Calculated properties

HfN₂ (Pa3̄, #205) by r²SCAN → bulk modulus K 249 GPa
Mn₂Ni₂SiSb (I4̄2d, #122) by r²SCAN → bulk modulus K 119 GPa
MnFeSc₂O₆ (P31m, #157) by r²SCAN+U → bulk modulus K 189 GPa
GaCr₂VN₂ (P6̄m2, #187) by r²SCAN → bulk modulus K 192 GPa
Ta2Mn3Cu (P63/mmc) by r²SCAN → bulk modulus K 123 GPa
Ti4CN (P21/c) by r²SCAN → bulk modulus K 205 GPa
LuCr₂Ga₄ (I4/mmm, #139) by r²SCAN → bulk modulus K 86 GPa
ScPtGa (Pnma) by r²SCAN → bulk modulus K 135 GPa